## Y6MnBi2 in P-62m
r2SCAN+rVV10 results
bulk elastic modulus: 56 GPa

## VAgOF4 in P21/c
r²SCAN results
bulk elastic modulus: 27 GPa

## Al4GaCa5Si5 in P-6m2
r²SCAN results
bulk elastic modulus: 59 GPa

## Ag2F5 in P-1
r²SCAN results
bulk elastic modulus: 27 GPa

## GaCa in Cmcm
r²SCAN results
bulk elastic modulus: 39 GPa

## AlFeY in Imma
r²SCAN results
bulk elastic modulus: 82 GPa

## Fe4YBaO7 in P21
r2SCAN+U results
bulk elastic modulus: 117 GPa

## Zn2PtIr2MgY3 in Amm2
r²SCAN results
bulk elastic modulus: 110 GPa

## RhIr2 in I4/mmm
r²SCAN results
bulk elastic modulus: 345 GPa

## BaMnSe2O8 in R-3
r2SCAN+U results
bulk elastic modulus: 51 GPa

## Th2Zn17-type Al2Fe15Sm2 in R-3m
r²SCAN results
bulk elastic modulus: 120 GPa

## EuF2 in Fm-3m
r²SCAN results
bulk elastic modulus: 77 GPa
experiment: bulk modulus 64.4 GPa (fluorite, 300 K, adiabatic, ultrasonic pulse)

## Sr4Se3 in R-3m
r2SCAN+rVV10 results
bulk elastic modulus: 35 GPa

## Ba6GeP2 in C2/m
r2SCAN+rVV10 results
bulk elastic modulus: 20 GPa

## Al4PtCa2Ge2 in I4/mmm
r²SCAN results
bulk elastic modulus: 76 GPa

## ordered MgTe0.5S0.5 in R3m
r2SCAN+rVV10 results
bulk elastic modulus: 46 GPa